DFT results

compound  space group  functional  mean density of states in a window of roughly ±0.2 eV centred on EF [states/eV per atom]
copper nickel antimonide (CuNiSb)  P4/nmm, tetragonal  r2SCAN+rVV10  0.572